When the N$_\text{i}$–Si$_\text{Ga}$ complex in α-gallium nitride (charge +1, spin 1/2, about Cs symmetry, nucleus: Ga with 4 N at 1.96 Å, 2.9 Å from the atom with the most spin) is calculated with PBEsol on HSE06 geometries (remark: the isotropic part lacks core polarization), the ⁶⁹Ga isotropic hyperfine coupling is -6.98 MHz and the ⁶⁹Ga anisotropic hyperfine parameter b (A∥ = a + 2b) is 0.91 MHz.